crystal  symmetry  case  method  average DOS within approximately ±0.4 eV of the Fermi level [states/eV per atom]
RuCoSi<sub>4</sub>  R-3m, rhombohedral  under 4 GPa pressure  PBEsol  0.385
ZrTiV4Si12  P2  -  vdW-DF-cx  0.368